Simulation summary

Calculations on a free pair of neutral neon and cadmium atoms (lowest unrestricted SCF solution located) with scalar-relativistic r2SCAN yield a net number of unpaired spins (0.5 Å apart) of 2, a net number of unpaired spins (0.6 Å apart) of 2, a net number of unpaired spins (0.7 Å apart) of 2, a net number of unpaired spins (0.8 Å apart) of 2, a net number of unpaired spins (0.9 Å apart) of 2 and a net number of unpaired spins (1 Å apart) of 2.
With scalar-relativistic CCSD(T), we obtain for a free pair of neutral cobalt and niobium atoms (lowest unrestricted SCF solution located) (remark: less sure, as one determinant describes the pair poorly; unlike r2SCAN's) a net number of unpaired spins (1.2 Å apart) of 2 and a net number of unpaired spins (1.8 Å apart) of 0.00.
With scalar-relativistic MP2, we obtain for a free pair of neutral nitrogen and technetium atoms (lowest unrestricted SCF solution located) (remark: unlike r2SCAN's) a net number of unpaired spins (1 Å apart) of 0.00, a net number of unpaired spins (1.1 Å apart) of 0.00, a net number of unpaired spins (1.2 Å apart) of 0.00 and a net number of unpaired spins (1.4 Å apart) of 0.00.
With scalar-relativistic r2SCAN, we obtain for a free pair of neutral nitrogen and barium atoms (lowest unrestricted SCF solution located) a net number of unpaired spins (0.2 Å apart) of 3, a net number of unpaired spins (0.25 Å apart) of 3, a net number of unpaired spins (0.3 Å apart) of 1, a net number of unpaired spins (0.35 Å apart) of 1, a net number of unpaired spins (0.4 Å apart) of 1 and a net number of unpaired spins (0.45 Å apart) of 1.
Calculations on a free pair of neutral argon and vanadium atoms (lowest unrestricted SCF solution located) with scalar-relativistic r2SCAN yield a net number of unpaired spins (1.8 Å apart) of 5, a net number of unpaired spins (2 Å apart) of 5, a net number of unpaired spins (2.2 Å apart) of 5, a net number of unpaired spins (2.4 Å apart) of 5, a net number of unpaired spins (2.6 Å apart) of 5 and a net number of unpaired spins (2.8 Å apart) of 5.
Calculations on a free pair of neutral platinum and mercury atoms (lowest unrestricted SCF solution located) with scalar-relativistic r2SCAN yield a net number of unpaired spins (0.5 Å apart) of 0.00, a net number of unpaired spins (0.6 Å apart) of 0.00, a net number of unpaired spins (0.7 Å apart) of 0.00, a net number of unpaired spins (0.8 Å apart) of 0.00, a net number of unpaired spins (0.9 Å apart) of 0.00 and a net number of unpaired spins (1 Å apart) of 0.00.
With scalar-relativistic LDA, we obtain for a free pair of neutral krypton and cadmium atoms (lowest unrestricted SCF solution located) (remark: unlike r2SCAN's) a net number of unpaired spins (0.45 Å apart) of 2, a net number of unpaired spins (0.6 Å apart) of 0.00 and a net number of unpaired spins (0.7 Å apart) of 0.00.
Calculations on a free pair of neutral selenium and yttrium atoms (lowest unrestricted SCF solution located) with scalar-relativistic ωB97M-V (remark: unlike r2SCAN's) yield a net number of unpaired spins (1 Å apart) of 1, a net number of unpaired spins (1.3 Å apart) of 1, a net number of unpaired spins (1.4 Å apart) of 1 and a net number of unpaired spins (1.5 Å apart) of 1.
With scalar-relativistic MP2, we obtain for a free pair of neutral titanium and tungsten atoms (lowest unrestricted SCF solution located) (remark: less sure, as one determinant describes the pair poorly; unlike r2SCAN's) a net number of unpaired spins (1.6 Å apart) of 0.00, a net number of unpaired spins (1.8 Å apart) of 2 and a net number of unpaired spins (2 Å apart) of 0.00.
With scalar-relativistic LDA, we obtain for a free pair of neutral hafnium and tungsten atoms (lowest unrestricted SCF solution located) (remark: unlike r2SCAN's) a net number of unpaired spins (1.6 Å apart) of 0.00 and a net number of unpaired spins (2.2 Å apart) of 2.
With scalar-relativistic r2SCAN, we obtain for a free pair of neutral titanium and krypton atoms (lowest unrestricted SCF solution located) a net number of unpaired spins (0.6 Å apart) of 0.00, a net number of unpaired spins (0.7 Å apart) of 2, a net number of unpaired spins (0.8 Å apart) of 2, a net number of unpaired spins (0.9 Å apart) of 2, a net number of unpaired spins (1 Å apart) of 4 and a net number of unpaired spins (1.1 Å apart) of 6.
Calculations on a free pair of neutral vanadium and bismuth atoms (lowest unrestricted SCF solution located) with scalar-relativistic MP2 (remark: less sure, as one determinant describes the pair poorly; unlike r2SCAN's) yield a net number of unpaired spins (1.4 Å apart) of 0.00.